First-principles data

binary-encounter-Bethe (BEB) theory on Hartree-Fock orbitals with an ωB97M-V threshold run on gaseous Al(allyl)Me2, name: (allyl)dimethylaluminium (remark: not checked against measurements) finished: peak total electron-impact ionization cross section = 16.4 Å², electron energy at the peak of the ionization cross section = 70 eV
binary-encounter-Bethe (BEB) theory on Hartree-Fock orbitals with an ωB97M-V threshold run on gaseous MoS2, name: molybdenum disulfide (remark: not checked against measurements; its ionization threshold is unsure; Hartree-Fock's electronic state may differ from DFT's) finished: peak total electron-impact ionization cross section = 12.2 Å², electron energy at the peak of the ionization cross section = 62 eV
binary-encounter-Bethe (BEB) theory on Hartree-Fock orbitals with an ωB97M-V threshold run on gaseous VO2F, name: fluorodioxovanadium (remark: not checked against measurements; its ionization threshold is unsure; Hartree-Fock's electronic state may differ from DFT's) finished: peak total electron-impact ionization cross section = 6.40 Å², electron energy at the peak of the ionization cross section = 108 eV
binary-encounter-Bethe (BEB) theory on Hartree-Fock orbitals with an ωB97M-V threshold run on gaseous ZnMe(SMe), name: (methanethiolato)(methyl)zinc (remark: not checked against measurements) finished: peak total electron-impact ionization cross section = 12.6 Å², electron energy at the peak of the ionization cross section = 70 eV
binary-encounter-Bethe (BEB) theory on Hartree-Fock orbitals with an ωB97M-V threshold run on gaseous InCl3(PH3), name: trichloro(phosphine)indium (remark: not checked against measurements) finished: peak total electron-impact ionization cross section = 17.0 Å², electron energy at the peak of the ionization cross section = 71 eV
binary-encounter-Bethe (BEB) theory on Hartree-Fock orbitals with an ωB97M-V threshold run on gaseous AsH2Cl, name: chloroarsine (remark: not checked against measurements) finished: peak total electron-impact ionization cross section = 7.82 Å², electron energy at the peak of the ionization cross section = 64 eV
binary-encounter-Bethe (BEB) theory on Hartree-Fock orbitals with an ωB97M-V threshold run on gaseous HfCp2F, name: bis(cyclopentadienyl)fluorohafnium (remark: not checked against measurements; Hartree-Fock's electronic state may differ from DFT's) finished: peak total electron-impact ionization cross section = 26.3 Å², electron energy at the peak of the ionization cross section = 75 eV
binary-encounter-Bethe (BEB) theory on Hartree-Fock orbitals with an ωB97M-V threshold run on gaseous SiFCl3, name: trichlorofluorosilane finished: peak total electron-impact ionization cross section = 11.5 Å²
binary-encounter-Bethe (BEB) theory on Hartree-Fock orbitals with an ωB97M-V threshold run on gaseous MnI2, name: manganese diiodide (remark: not checked against measurements; its ionization threshold is unsure; Hartree-Fock's electronic state may differ from DFT's) finished: peak total electron-impact ionization cross section = 13.7 Å², electron energy at the peak of the ionization cross section = 54 eV
binary-encounter-Bethe (BEB) theory on Hartree-Fock orbitals with an ωB97M-V threshold run on gaseous SiOF, name: fluorooxosilicon finished: peak total electron-impact ionization cross section = 4.91 Å²
binary-encounter-Bethe (BEB) theory on Hartree-Fock orbitals with an ωB97M-V threshold run on gaseous Rh(C2H4)2, name: bis(ethylene)rhodium (remark: not checked against measurements; Hartree-Fock's electronic state may differ from DFT's) finished: peak total electron-impact ionization cross section = 17.3 Å², electron energy at the peak of the ionization cross section = 74 eV
binary-encounter-Bethe (BEB) theory on Hartree-Fock orbitals with an ωB97M-V threshold run on gaseous AlCl2(NSi2H6), name: dichloro(disilylamido)aluminium (remark: not checked against measurements) finished: peak total electron-impact ionization cross section = 17.9 Å², electron energy at the peak of the ionization cross section = 68 eV
binary-encounter-Bethe (BEB) theory on Hartree-Fock orbitals with an ωB97M-V threshold run on gaseous ZnEtBr, name: bromo(ethyl)zinc (remark: not checked against measurements) finished: peak total electron-impact ionization cross section = 12.2 Å², electron energy at the peak of the ionization cross section = 71 eV
binary-encounter-Bethe (BEB) theory on Hartree-Fock orbitals with an ωB97M-V threshold run on gaseous CuCp2, name: bis(cyclopentadienyl)copper (remark: not checked against measurements; its ionization threshold is unsure; Hartree-Fock's electronic state may differ from DFT's) finished: peak total electron-impact ionization cross section = 24.0 Å², electron energy at the peak of the ionization cross section = 76 eV
binary-encounter-Bethe (BEB) theory on Hartree-Fock orbitals with an ωB97M-V threshold run on gaseous Ir(OH), name: hydroxoiridium (remark: not checked against measurements; its ionization threshold is unsure; Hartree-Fock's electronic state may differ from DFT's) finished: peak total electron-impact ionization cross section = 8.16 Å², electron energy at the peak of the ionization cross section = 77 eV
binary-encounter-Bethe (BEB) theory on Hartree-Fock orbitals with an ωB97M-V threshold run on gaseous Mo(C4H6)(CO), name: (butadiene)(carbonyl)molybdenum (remark: not checked against measurements; Hartree-Fock's electronic state may differ from DFT's) finished: peak total electron-impact ionization cross section = 19.6 Å², electron energy at the peak of the ionization cross section = 71 eV
binary-encounter-Bethe (BEB) theory on Hartree-Fock orbitals with an ωB97M-V threshold run on gaseous GeMe(SiH3), name: methyl(silyl)germanium (remark: not checked against measurements) finished: peak total electron-impact ionization cross section = 11.7 Å², electron energy at the peak of the ionization cross section = 58 eV
binary-encounter-Bethe (BEB) theory on Hartree-Fock orbitals with an ωB97M-V threshold run on gaseous Sn(NCO)4, name: tetrakis(isocyanato)tin (remark: not checked against measurements) finished: peak total electron-impact ionization cross section = 17.7 Å², electron energy at the peak of the ionization cross section = 95 eV
binary-encounter-Bethe (BEB) theory on Hartree-Fock orbitals with an ωB97M-V threshold run on gaseous CdMe2, name: dimethylcadmium (remark: not checked against measurements; its ionization threshold is unsure) finished: peak total electron-impact ionization cross section = 10.5 Å², electron energy at the peak of the ionization cross section = 74 eV
binary-encounter-Bethe (BEB) theory on Hartree-Fock orbitals with an ωB97M-V threshold run on gaseous SnMe3(NEt2), name: (diethylamido)trimethyltin (remark: not checked against measurements) finished: peak total electron-impact ionization cross section = 25.8 Å², electron energy at the peak of the ionization cross section = 72 eV
binary-encounter-Bethe (BEB) theory on Hartree-Fock orbitals with an ωB97M-V threshold run on gaseous Sb(NMe2)2, name: bis(dimethylamido)antimony (remark: not checked against measurements) finished: peak total electron-impact ionization cross section = 20.1 Å², electron energy at the peak of the ionization cross section = 70 eV
binary-encounter-Bethe (BEB) theory on Hartree-Fock orbitals with an ωB97M-V threshold run on gaseous Ti(SMe)4, name: tetrakis(methanethiolato)titanium (remark: not checked against measurements; Hartree-Fock's electronic state may differ from DFT's) finished: peak total electron-impact ionization cross section = 29.2 Å², electron energy at the peak of the ionization cross section = 68 eV
binary-encounter-Bethe (BEB) theory on Hartree-Fock orbitals with an ωB97M-V threshold run on gaseous LaH(vinyl)2, name: hydridodivinyllanthanum (remark: not checked against measurements; Hartree-Fock's electronic state may differ from DFT's) finished: peak total electron-impact ionization cross section = 16.4 Å², electron energy at the peak of the ionization cross section = 66 eV
binary-encounter-Bethe (BEB) theory on Hartree-Fock orbitals with an ωB97M-V threshold run on gaseous AsI, name: arsenic monoiodide (remark: not checked against measurements) finished: peak total electron-impact ionization cross section = 9.68 Å², electron energy at the peak of the ionization cross section = 52 eV